crystal & space group & functional & remark & ScGe₂SbSe₅–ScGe₂SbS₅ mixing energy (Cm endmembers as reference) [meV atom⁻¹] \\
\hline
ScGe₂SbSeS₄ & Cm & r2SCAN & doubtful: the cell and its end members may not have kept one structure & 5.087 \\
ScGe₂SbSe₄S & Cm & r²SCAN+rVV10 & doubtful: the cell and its end members may not have kept one structure & 0.662 \\